Calculations on Ge₂SiC₃ [Cmc2₁] with hybrid DFT (HSE06) yield a computed direct gap E_g^dir of 3.30 eV.
Calculations on Sn2(BO3)Br [P321] with hybrid DFT (HSE06) yield a computed direct gap E_g^dir of 3.51 eV.
Calculations on Nd₂WO₆ [P2₁2₁2₁] with hybrid DFT (HSE06) (remark: 4f levels left out) yield a computed direct gap E_g^dir of 4.89 eV.
With hybrid DFT (HSE06), we obtain for Tl₃VO₄ [I4̄3m] a computed direct gap E_g^dir of 3.43 eV.
With hybrid DFT (HSE06), we obtain for NbSe₂I₂ [C2/m] a computed direct gap E_g^dir of 1.76 eV.
Calculations on Cs₂S₂O₃·H₂O [C2/m] with hybrid DFT (HSE06) yield a computed direct gap E_g^dir of 5.66 eV.
With hybrid DFT (HSE06), we obtain for Li₅AuN₂ [P3̄m1] a computed direct gap E_g^dir of 1.61 eV.
With r²SCAN+U, we obtain for LiMn2FeO6 [R3] a computed direct gap E_g^dir of 1.45 eV.
With hybrid DFT (HSE06), we obtain for NiGe₃P₄ [P4̄3m] a computed direct gap E_g^dir of 0.42 eV.
With hybrid DFT (HSE06), we obtain for AgSc(CO₃)₂ [R3̄] a computed direct gap E_g^dir of 5.00 eV.
Calculations on wurtzite MgTe [P63mc] with hybrid DFT (HSE06) yield a computed direct gap E_g^dir of 3.38 eV and a computed band gap including spin-orbit coupling of 3.09 eV. As measured, it has a band gap of 3.49 eV (β, wurtzite, direct).
With hybrid DFT (HSE06), we obtain for Na₄P₂S₆ [C2/m] a computed direct gap E_g^dir of 4.20 eV.